Calculated properties

rev-vdW-DF2 predicts that a two-dimensional structure of bismuth telluride has a calculated bandgap energy of 1.0 eV.